1. CuBO2 (I-42d), Si on B's site, in the growth that favours it most: r²SCAN with HSE06 band edges (remark: further charges may be stable) formation energy (E$_{F}$ = E$_{g}$/2) 1.73 eV
2. tetragonal Cu$_{4}$CdZnSn$_{2}$S$_{8}$(110) surface (P-42m), CdZnSn$_{2}$S$_{4}$-terminated, with Cu$_{4}$S$_{4}$ beneath, from the bulk band edges: HSE06 electron affinity χ 4.52 eV
3. tetragonal Ca$_{3}$ZnO$_{4}$ (P4/mmm): r²SCAN atomic volume 12.8 A^3/atom
4. chalcopyrite MgGeAs$_{2}$, Ge$_{i}$, growth conditions giving the lowest defect formation energy: r²SCAN with HSE06 band edges (remark: further charges may be stable) formation energy (E$_{F}$ = E$_{g}$/2) 3.07 eV
5. monoclinic ordered In$_{0.25}$Al$_{0.75}$N(001) surface (Cm), In-terminated, with N beneath, from the bulk band edges: r²SCAN electron affinity χ 1.93 eV
6. monoclinic LiScSi$_{2}$O$_{6}$(100) surface (C2/c), terminated by half a layer of O, with O, Si, half a layer of O and LiSc beneath, from the bulk band edges: HSE06 electron affinity χ 2.24 eV
7. filled beta-manganese Mo$_{3}$Co$_{2}$N, isolated Ge solute atom: r²SCAN (remark: it replaces Co) solution energy E$_{sol}$ at solute saturation -0.11 eV, volume change of the host lattice 1.3 Å³ per solute atom
8. orthorhombic ScNiB$_{4}$(010) surface (Pbam), B-terminated, with B and Sc beneath: r²SCAN isotropic surface stress f (tensile positive) 2.0 N/m
9. AlN, Si$_{Al}$-V$_{N}$ pair: HSE06 (remark: Si_Al–v_N(+4) may not be converged) association energy ((Si$_{Al}$-V$_{N}$)$^{4+}$ formed from Si$_{Al}^{1+}$ + V$_{N}^{3+}$, energy released on pairing) -1.61 eV
10. Ni2RhTe6 (P-31m), (0001) surface, ending in 3 Te over Ni2Rh: r²SCAN+rVV10 surface energy γ 0.31 J/m2
11. MgHg2S3 (Cmc21), (010) surface, ending in S over MgHg2S2: r²SCAN+rVV10 surface energy γ 0.45 J/m2
12. AlSb0.255As0.745 (F-43m), random alloy: HSE06 calculated VBM–CBM gap 1.88 eV